Calculated properties

At the GGA-PBE level, the monoclinic Pd2Ni3(001) surface (C2/m) (film thickness 16.4 Å) shows a computed band gap of 0.00 eV.
According to DFT-LDA, the CsCl-type YCu(110) surface (film thickness 4.8 Å) has a computed band gap of 0.00 eV. In experiments on bulk YCu (B2 (CsCl type), Pm-3m), the band gap is 0 eV (a metal, no gap).
At the GGA-PBE level, the monoclinic Al6P3Sb2As(100) surface (C2) (film thickness 12.3 Å) shows a computed band gap of 0.91 eV.
According to RPBE, orthorhombic ordered Zn0.5Cd0.5S0.75Se0.25 (Amm2) has a computed band gap of 1.12 eV.